Calculated properties

According to DFT-r2SCAN, an O atom (bonded to 3 Ga; 2.71 Å from the defect) at an O vacancy with one H 2.3 Å away (charge -1; as H on metal; the missing O was bonded to 2 Ga and 1 Zn; the metals nearest to the vacant site are Zn at 1.2 Å, Ga at 1.7 Å, Ga at 2.5 Å, Ga at 3.0 Å and Ga at 3.1 Å) in amorphous Ga-Zn-O with Ga:Zn = 2:1 (remark: not checked against measurements; a learned potential made the glass; metals trap two of the electrons; without the cell's charged background, about 0.2 eV higher per unit of positive charge; with the core hole its sign may differ) has a ΔEB(O 1s, initial state) with respect to the pristine-film O average of 0.20 eV and an initial-state ΔBE(O 1s) vs. the same atom without the defect of -0.22 eV.
According to DFT-r2SCAN, an O atom (bonded to 2 Ga and 1 Zn; 3.11 Å from the defect) at interstitial H (charge +1; as a hydroxyl; nearest metals Ga at 2.4 Å, Zn at 2.6 Å, Ga at 2.6 Å, Zn at 3.1 Å and Ga at 3.1 Å) in amorphous Ga-Zn-O with Ga:Zn = 5:1 (remark: not checked against measurements; a learned potential made the glass; includes a lasting rearrangement of the glass; without the cell's charged background, about 0.2 eV higher per unit of positive charge; with the core hole its sign may differ) has a ΔEB(O 1s, initial state) with respect to the pristine-film O average of -0.18 eV and an initial-state ΔBE(O 1s) vs. the same atom without the defect of -0.15 eV.
According to DFT-r2SCAN, an O atom (bonded to 3 In and 1 Zn; to 2 In and 1 Zn without the defect; 3.20 Å from the defect) at an O vacancy with one H 2.6 Å away (charge -1; as H on metal; the missing O was bonded to 1 In, 1 Ga and 2 Zn; the metals nearest to the vacant site are Ga at 1.6 Å, In at 1.7 Å, Zn at 2.2 Å, Zn at 2.3 Å and Zn at 3.6 Å) in amorphous multicomponent oxide with In, Ga and Zn cations in a mole ratio of 2:1:1 (remark: not checked against measurements; a learned potential made the glass; metals trap two of the electrons, and in HSE06 such forms are almost never as stable as charge +1; without the cell's charged background, about 0.2 eV higher per unit of positive charge; with the core hole its sign may differ) has a ΔEB(O 1s, initial state) with respect to the pristine-film O average of -0.26 eV and an initial-state ΔBE(O 1s) vs. the same atom without the defect of 0.10 eV.
According to DFT-r2SCAN, an O atom (bonded to 2 Ga and 1 Zn; 3.24 Å from the defect) at interstitial H (charge -1; as H on metal; nearest metals Zn at 1.6 Å, Ga at 1.9 Å, Ga at 3.0 Å, Ga at 3.1 Å and Ga at 3.2 Å) in amorphous multicomponent oxide with In, Ga and Zn cations in a mole ratio of 1:2:1 (remark: not checked against measurements; a learned potential made the glass; usually not the lowest form at this charge; without the cell's charged background, about 0.2 eV higher per unit of positive charge; with the core hole its sign may differ) has a ΔEB(O 1s, initial state) with respect to the pristine-film O average of 0.04 eV and an initial-state ΔBE(O 1s) vs. the same atom without the defect of 0.07 eV.
According to DFT-r2SCAN, an O atom (neighbours Ga at 1.84 Å (which has 4 O), Ga at 1.92 Å (3 O), Zn at 1.98 Å (5 O); 2.86 Å from the defect) at an O vacancy holding one H (charge -1; as H on metal; the missing O was bonded to 1 Ga and 2 Zn; nearest metals Ga at 1.6 Å, Zn at 1.7 Å, Zn at 2.3 Å, Zn at 3.1 Å and Zn at 3.2 Å) in amorphous In-Ga-Zn oxide (In:Ga:Zn = 1:1:4) (remark: not checked against measurements; a learned potential made the glass; metals trap two of the electrons, and in HSE06 such forms are almost never as stable as charge +1; without the cell's charged background, about 0.2 eV higher per unit of positive charge; with the core hole its sign may differ) has a ΔEB(O 1s, initial state) with respect to the pristine-film O average of 0.00 eV and an initial-state ΔBE(O 1s) vs. the same atom without the defect of -0.28 eV.
According to DFT-r2SCAN, an O atom (bonded to 2 Ga and 2 Zn; 2.53 Å from the defect) at an O vacancy (charge +2; the missing O was bonded to 1 Ga and 2 Zn; nearest metals Zn at 1.8 Å, Ga at 2.4 Å, Zn at 2.5 Å, Zn at 2.7 Å and Ga at 2.8 Å) in amorphous multicomponent oxide with In, Ga and Zn cations in a mole ratio of 1:3:6 (remark: not checked against measurements; a learned potential made the glass; includes a lasting rearrangement of the glass; without the cell's charged background, about 0.2 eV higher per unit of positive charge; with the core hole its sign may differ) has a ΔEB(O 1s, initial state) with respect to the pristine-film O average of 0.86 eV and an initial-state ΔBE(O 1s) vs. the same atom without the defect of 0.31 eV.
According to DFT-r2SCAN, an O atom (bonded to 1 In and 3 Zn; 1.74 Å from the defect) at interstitial H (charge -1; as a hydroxyl; nearest metals Zn at 2.4 Å, Zn at 2.4 Å, Zn at 2.4 Å, Zn at 2.4 Å and In at 2.5 Å) in amorphous In-Zn-O with In:Zn = 1:2 (remark: not checked against measurements; a learned potential made the glass; it may ionize in a larger cell; metals trap two of the electrons, and in HSE06 such forms are almost never as stable as charge +1; without the cell's charged background, about 0.2 eV higher per unit of positive charge; with the core hole its sign may differ) has a ΔEB(O 1s, initial state) with respect to the pristine-film O average of -0.49 eV and an initial-state ΔBE(O 1s) vs. the same atom without the defect of 0.03 eV.
According to DFT-r2SCAN, an O atom (neighbours Ga at 1.88 Å (which has 4 O), Ga at 1.95 Å (5 O), Ga at 1.95 Å (4 O); 3.85 Å from the defect) at an O vacancy (charge 0; the missing O was bonded to 2 Ga and 1 Zn; nearest metals Ga at 1.5 Å, Ga at 1.6 Å, Zn at 2.7 Å, Ga at 3.0 Å and Ga at 3.5 Å) in amorphous In-Ga-Zn oxide (In:Ga:Zn = 1:4:1) (remark: not checked against measurements; a learned potential made the glass; with the core hole its sign may differ) has a ΔEB(O 1s, initial state) with respect to the pristine-film O average of 0.81 eV and an initial-state ΔBE(O 1s) vs. the same atom without the defect of 0.96 eV.
According to DFT-r2SCAN, an O atom (bonded to 2 Ga and 2 Zn; 2.74 Å from the defect) at an O vacancy holding two H (charge 0; as two H on metals; the missing O was bonded to 2 Ga and 1 Zn; nearest metals Ga at 1.8 Å, Ga at 2.1 Å, Zn at 2.1 Å, Ga at 3.5 Å and Zn at 3.7 Å) in amorphous Ga-Zn-O with Ga:Zn = 1:1 (remark: not checked against measurements; a learned potential made the glass; with the core hole its sign may differ) has a ΔEB(O 1s, initial state) with respect to the pristine-film O average of 0.01 eV and an initial-state ΔBE(O 1s) vs. the same atom without the defect of -0.03 eV.
At the DFT-r2SCAN level, an O atom (bonded to 4 In; 3.58 Å from the defect) at interstitial H (charge +1; as a hydroxyl; nearest metals In at 2.5 Å, In at 2.6 Å, Zn at 2.7 Å, In at 2.8 Å and Zn at 2.9 Å) in amorphous In-Zn-O with In:Zn = 2:1 (remark: not checked against measurements; a learned potential made the glass; without the cell's charged background, about 0.2 eV higher per unit of positive charge; with the core hole its sign may differ) shows a ΔEB(O 1s, initial state) with respect to the pristine-film O average of 0.31 eV and an initial-state ΔBE(O 1s) vs. the same atom without the defect of 0.05 eV.
At the DFT-r2SCAN level, an O atom (bonded to 2 In and 1 Ga; 2.24 Å from the defect) at an O vacancy (charge +2; the missing O was bonded to 3 In; nearest metals In at 1.8 Å, In at 2.4 Å, In at 2.5 Å, In at 3.2 Å and In at 3.3 Å) in amorphous multicomponent oxide with In, Ga and Zn cations in a mole ratio of 10:1:1 (remark: not checked against measurements; a learned potential made the glass; without the cell's charged background, about 0.2 eV higher per unit of positive charge; with the core hole its sign may differ) shows a ΔEB(O 1s, initial state) with respect to the pristine-film O average of 0.51 eV and an initial-state ΔBE(O 1s) vs. the same atom without the defect of 0.49 eV.
According to DFT-r2SCAN, an O atom (bonded to 1 Ga and 2 Zn; 3.47 Å from the defect) at interstitial H (charge -1; as a hydroxyl; nearest metals Zn at 2.4 Å, Ga at 2.4 Å, Zn at 2.5 Å, Zn at 2.7 Å and Zn at 2.7 Å) in amorphous Ga-Zn oxide (Ga:Zn = 1:5) (remark: not checked against measurements; a learned potential made the glass; metals trap two of the electrons, and in HSE06 such forms are almost never as stable as charge +1; includes a lasting rearrangement of the glass; without the cell's charged background, about 0.2 eV higher per unit of positive charge; with the core hole its sign may differ) has a ΔEB(O 1s, initial state) with respect to the pristine-film O average of -0.34 eV and an initial-state ΔBE(O 1s) vs. the same atom without the defect of -0.03 eV.
According to DFT-r2SCAN, an O atom (bonded to 3 Ga; 3.99 Å from the defect) at an O vacancy holding two H (charge 0; as two H on metals; the missing O was bonded to 1 In and 2 Ga; nearest metals Ga at 2.0 Å, In at 2.0 Å, Ga at 2.4 Å, Ga at 3.0 Å and Ga at 3.2 Å) in amorphous In-Ga-O with In:Ga = 1:5 (remark: not checked against measurements; a learned potential made the glass; with the core hole its sign may differ) has a ΔEB(O 1s, initial state) with respect to the pristine-film O average of 0.37 eV and an initial-state ΔBE(O 1s) vs. the same atom without the defect of 0.13 eV.
At the DFT-r2SCAN level, an O atom (bonded to 1 In, 1 Ga and 2 Zn; 2.87 Å from the defect) at interstitial H (charge +1; as a hydroxyl; nearest metals Ga at 2.4 Å, In at 2.5 Å, In at 2.5 Å, Zn at 2.7 Å and Ga at 2.9 Å) in amorphous In-Ga-Zn oxide (In:Ga:Zn = 1:3:2) (remark: not checked against measurements; a learned potential made the glass; without the cell's charged background, about 0.2 eV higher per unit of positive charge; with the core hole its sign may differ) shows a ΔEB(O 1s, initial state) with respect to the pristine-film O average of 0.11 eV and an initial-state ΔBE(O 1s) vs. the same atom without the defect of 0.04 eV.
At the DFT-r2SCAN level, an O atom (bonded to 2 In and 2 Ga; 3.36 Å from the defect) at an O vacancy (charge 0; the missing O was bonded to 3 In and 1 Ga; nearest metals In at 1.7 Å, In at 2.0 Å, In at 2.4 Å, Ga at 2.4 Å and Ga at 3.4 Å) in amorphous In-Ga oxide (In:Ga = 1:1) (remark: not checked against measurements; a learned potential made the glass; with the core hole its sign may differ) shows a ΔEB(O 1s, initial state) with respect to the pristine-film O average of 0.27 eV and an initial-state ΔBE(O 1s) vs. the same atom without the defect of -0.16 eV.
At the DFT-r2SCAN level, an O atom (bonded to 4 In; 3.31 Å from the defect) at interstitial H (charge -1; as a hydroxyl; nearest metals Ga at 2.4 Å, In at 2.5 Å, In at 2.6 Å, In at 2.6 Å and In at 2.9 Å) in amorphous In-Ga-O with In:Ga = 2:1 (remark: not checked against measurements; a learned potential made the glass; it may ionize in a larger cell; metals trap two of the electrons, and in HSE06 such forms are almost never as stable as charge +1; without the cell's charged background, about 0.2 eV higher per unit of positive charge; with the core hole its sign may differ) shows a ΔEB(O 1s, initial state) with respect to the pristine-film O average of 0.11 eV and an initial-state ΔBE(O 1s) vs. the same atom without the defect of 0.09 eV.
According to DFT-r2SCAN, an O atom (bonded to 2 In and 2 Zn; 3.82 Å from the defect) at interstitial H (charge -1; as a hydroxyl; nearest metals Zn at 2.5 Å, In at 2.5 Å, Zn at 2.5 Å, Zn at 2.6 Å and In at 2.7 Å) in amorphous multicomponent oxide with In, Ga and Zn cations in a mole ratio of 2:1:3 (remark: not checked against measurements; a learned potential made the glass; it may ionize in a larger cell; metals trap two of the electrons, and in HSE06 such forms are almost never as stable as charge +1; without the cell's charged background, about 0.2 eV higher per unit of positive charge; with the core hole its sign may differ) has a ΔEB(O 1s, initial state) with respect to the pristine-film O average of -0.23 eV and an initial-state ΔBE(O 1s) vs. the same atom without the defect of -0.04 eV.
At the DFT-r2SCAN level, an O atom (bonded to 1 In and 3 Zn; 2.86 Å from the defect) at interstitial H (charge -1; as H on metal; nearest metals Zn at 1.5 Å, Zn at 1.8 Å, Zn at 2.1 Å, Zn at 2.7 Å and Zn at 3.1 Å) in amorphous In-Zn-O with In:Zn = 1:3 (remark: not checked against measurements; a learned potential made the glass; usually not the lowest form at this charge; without the cell's charged background, about 0.2 eV higher per unit of positive charge; with the core hole its sign may differ) shows a ΔEB(O 1s, initial state) with respect to the pristine-film O average of -0.17 eV and an initial-state ΔBE(O 1s) vs. the same atom without the defect of 0.06 eV.
According to DFT-r2SCAN, an O atom (neighbours Zn at 2.04 Å (which has 4 O), Zn at 2.05 Å (3 O), In at 2.06 Å (6 O), In at 2.13 Å (6 O); 3.56 Å from the defect) at an O vacancy holding one H (charge -1; as H on metal; the missing O was bonded to 1 In, 1 Ga and 1 Zn; nearest metals In at 1.9 Å, Ga at 2.0 Å, Zn at 2.4 Å, In at 2.5 Å and Ga at 3.0 Å) in amorphous multicomponent oxide with In, Ga and Zn cations in a mole ratio of 3:2:1 (remark: not checked against measurements; a learned potential made the glass; it may ionize in a larger cell; metals trap two of the electrons, and in HSE06 such forms are almost never as stable as charge +1; includes a lasting rearrangement of the glass; without the cell's charged background, about 0.2 eV higher per unit of positive charge; with the core hole its sign may differ) has a ΔEB(O 1s, initial state) with respect to the pristine-film O average of -0.02 eV and an initial-state ΔBE(O 1s) vs. the same atom without the defect of 0.57 eV.
At the DFT-r2SCAN level, an O atom (bonded to 2 Ga and 1 Zn; 2.81 Å from the defect) at interstitial H (charge +1; as a hydroxyl; nearest metals Ga at 2.4 Å, Zn at 2.4 Å, Zn at 2.5 Å, Zn at 2.9 Å and Zn at 3.0 Å) in amorphous Ga-Zn-O with Ga:Zn = 1:2 (remark: not checked against measurements; a learned potential made the glass; includes a lasting rearrangement of the glass; without the cell's charged background, about 0.2 eV higher per unit of positive charge; with the core hole its sign may differ) shows a ΔEB(O 1s, initial state) with respect to the pristine-film O average of -0.34 eV and an initial-state ΔBE(O 1s) vs. the same atom without the defect of 0.29 eV.
According to DFT-r2SCAN, an O atom (bonded to 3 In; 2.54 Å from the defect) at an O vacancy with one H 2.3 Å away (charge -1; as H on metal; the missing O was bonded to 4 In; the metals nearest to the vacant site are Ga at 1.6 Å, In at 2.2 Å, In at 2.3 Å, In at 2.6 Å and In at 3.7 Å) in amorphous In-Ga oxide (In:Ga = 3:1) (remark: not checked against measurements; a learned potential made the glass; it may ionize in a larger cell; metals trap two of the electrons, and in HSE06 such forms are almost never as stable as charge +1; without the cell's charged background, about 0.2 eV higher per unit of positive charge; with the core hole its sign may differ) has a ΔEB(O 1s, initial state) with respect to the pristine-film O average of 0.00 eV and an initial-state ΔBE(O 1s) vs. the same atom without the defect of 0.30 eV.
At the DFT-r2SCAN level, an O atom (bonded to 2 In and 2 Zn; 2.90 Å from the defect) at an O vacancy (charge 0; the missing O was bonded to 3 In and 1 Zn; nearest metals Zn at 1.6 Å, In at 2.0 Å, In at 2.0 Å, In at 2.9 Å and In at 3.1 Å) in amorphous In-Zn-O with In:Zn = 1:1 (remark: not checked against measurements; a learned potential made the glass; with the core hole its sign may differ) shows a ΔEB(O 1s, initial state) with respect to the pristine-film O average of 0.27 eV and an initial-state ΔBE(O 1s) vs. the same atom without the defect of 0.08 eV.
According to DFT-r2SCAN, an O atom (bonded to 2 Ga and 1 Zn; 3.81 Å from the defect) at interstitial H (charge +1; as a hydroxyl; nearest metals Ga at 2.6 Å, Ga at 2.6 Å, In at 2.7 Å, Zn at 2.8 Å and Ga at 2.8 Å) in amorphous multicomponent oxide with In, Ga and Zn cations in a mole ratio of 2:3:1 (remark: not checked against measurements; a learned potential made the glass; includes a lasting rearrangement of the glass; without the cell's charged background, about 0.2 eV higher per unit of positive charge; with the core hole its sign may differ) has a ΔEB(O 1s, initial state) with respect to the pristine-film O average of 0.12 eV and an initial-state ΔBE(O 1s) vs. the same atom without the defect of 0.08 eV.
At the DFT-r2SCAN level, an O atom (neighbours Zn at 1.98 Å (which has 5 O), In at 2.06 Å (5 O), In at 2.18 Å (5 O); 3.78 Å from the defect) at an O vacancy with one H 4.4 Å away (charge -1; as H on metal; the missing O was bonded to 3 In; the metals nearest to the vacant site are In at 1.5 Å, In at 2.2 Å, Ga at 2.5 Å, In at 2.7 Å and In at 3.5 Å) in amorphous multicomponent oxide with In, Ga and Zn cations in a mole ratio of 3:1:2 (remark: not checked against measurements; a learned potential made the glass; it may ionize in a larger cell; metals trap two of the electrons, and in HSE06 such forms are almost never as stable as charge +1; includes a lasting rearrangement of the glass; without the cell's charged background, about 0.2 eV higher per unit of positive charge; with the core hole its sign may differ) shows a ΔEB(O 1s, initial state) with respect to the pristine-film O average of -0.70 eV and an initial-state ΔBE(O 1s) vs. the same atom without the defect of -0.62 eV.
At the DFT-r2SCAN level, an O atom (bonded to 3 In and 1 Ga; 2.47 Å from the defect) at an O vacancy (charge 0; the missing O was bonded to 4 In; nearest metals In at 1.8 Å, In at 2.0 Å, In at 2.4 Å, In at 2.7 Å and In at 3.6 Å) in amorphous multicomponent oxide with In, Ga and Zn cations in a mole ratio of 4:1:1 (remark: not checked against measurements; a learned potential made the glass; it may ionize in a larger cell; with the core hole its sign may differ) shows a ΔEB(O 1s, initial state) with respect to the pristine-film O average of 0.44 eV and an initial-state ΔBE(O 1s) vs. the same atom without the defect of 0.27 eV.
According to DFT-r2SCAN, an O atom (bonded to 3 Ga; 2.91 Å from the defect) (the lower in shift of 2 such) at interstitial H (charge -1; as H on metal; nearest metals Ga at 1.5 Å, Ga at 2.5 Å, Ga at 2.8 Å, Ga at 3.2 Å and Ga at 3.4 Å) in amorphous Ga2O3 (remark: not checked against measurements; a learned potential made the glass; usually not the lowest form at this charge; without the cell's charged background, about 0.2 eV higher per unit of positive charge; with the core hole its sign may differ) has a ΔEB(O 1s, initial state) with respect to the pristine-film O average of -0.45 eV and an initial-state ΔBE(O 1s) vs. the same atom without the defect of -0.52 eV.
At the DFT-r2SCAN level, an O atom (bonded to 3 In and 1 Zn; 3.55 Å from the defect) at an O vacancy (charge 0; the missing O was bonded to 1 In and 3 Zn; nearest metals Zn at 1.7 Å, In at 1.8 Å, Zn at 2.1 Å, Zn at 2.2 Å and Zn at 3.2 Å) in amorphous In-Zn-O with In:Zn = 1:5 (remark: not checked against measurements; a learned potential made the glass; includes a lasting rearrangement of the glass; with the core hole its sign may differ) shows a ΔEB(O 1s, initial state) with respect to the pristine-film O average of 0.23 eV and an initial-state ΔBE(O 1s) vs. the same atom without the defect of 0.12 eV.
According to DFT-r2SCAN, an O atom (bonded to 2 In and 2 Zn; 3.01 Å from the defect) at an O vacancy (charge 0; the missing O was bonded to 4 Zn; nearest metals Zn at 1.6 Å, Zn at 1.6 Å, Zn at 1.7 Å, Zn at 2.1 Å and Ga at 3.5 Å) in amorphous multicomponent oxide with In, Ga and Zn cations in a mole ratio of 5:1:6 (remark: not checked against measurements; a learned potential made the glass; with the core hole its sign may differ) has a ΔEB(O 1s, initial state) with respect to the pristine-film O average of 0.32 eV and an initial-state ΔBE(O 1s) vs. the same atom without the defect of 0.05 eV.
According to DFT-r2SCAN, an O atom (bonded to 1 In, 1 Ga and 1 Zn; 1.72 Å from the defect) at interstitial H (charge -1; as a hydroxyl; nearest metals Ga at 2.4 Å, In at 2.5 Å, In at 2.6 Å, Ga at 2.9 Å and In at 3.1 Å) in amorphous multicomponent oxide with In, Ga and Zn cations in a mole ratio of 3:1:1 (remark: not checked against measurements; a learned potential made the glass; it may ionize in a larger cell; metals trap two of the electrons, and in HSE06 such forms are almost never as stable as charge +1; includes a lasting rearrangement of the glass; without the cell's charged background, about 0.2 eV higher per unit of positive charge; with the core hole its sign may differ) has a ΔEB(O 1s, initial state) with respect to the pristine-film O average of 0.06 eV and an initial-state ΔBE(O 1s) vs. the same atom without the defect of 0.32 eV.
According to DFT-r2SCAN, an O atom (bonded to 3 In and 1 Zn; 3.13 Å from the defect) at interstitial H (charge -1; as a hydroxyl; nearest metals In at 2.5 Å, In at 2.5 Å, Zn at 2.5 Å, In at 2.6 Å and In at 2.7 Å) in amorphous multicomponent oxide with In, Ga and Zn cations in a mole ratio of 5:1:3 (remark: not checked against measurements; a learned potential made the glass; it may ionize in a larger cell; metals trap two of the electrons, and in HSE06 such forms are almost never as stable as charge +1; includes a lasting rearrangement of the glass; without the cell's charged background, about 0.2 eV higher per unit of positive charge; with the core hole its sign may differ) has a ΔEB(O 1s, initial state) with respect to the pristine-film O average of 0.16 eV and an initial-state ΔBE(O 1s) vs. the same atom without the defect of 0.12 eV.
According to DFT-r2SCAN, an O atom (bonded to 2 In and 1 Zn; to 2 In and 2 Zn without the defect; 2.73 Å from the defect) at an O vacancy holding one H (charge -1; as H on metal; the missing O was bonded to 4 In; nearest metals In at 1.7 Å, In at 2.4 Å, In at 2.4 Å, In at 2.8 Å and Zn at 3.4 Å) in amorphous In-Zn-O with In:Zn = 5:1 (remark: not checked against measurements; a learned potential made the glass; metals trap two of the electrons, and in HSE06 such forms are almost never as stable as charge +1; without the cell's charged background, about 0.2 eV higher per unit of positive charge; with the core hole its sign may differ) has a ΔEB(O 1s, initial state) with respect to the pristine-film O average of -0.52 eV and an initial-state ΔBE(O 1s) vs. the same atom without the defect of -0.22 eV.
At the DFT-r2SCAN level, an O atom (bonded to 4 In; 3.10 Å from the defect) at interstitial H (charge +1; as a hydroxyl; nearest metals In at 2.4 Å, In at 2.7 Å, In at 2.7 Å, In at 2.8 Å and In at 2.8 Å) in amorphous In2O3 (remark: not checked against measurements; a learned potential made the glass; without the cell's charged background, about 0.2 eV higher per unit of positive charge; with the core hole its sign may differ) shows a ΔEB(O 1s, initial state) with respect to the pristine-film O average of 0.16 eV and an initial-state ΔBE(O 1s) vs. the same atom without the defect of 0.17 eV.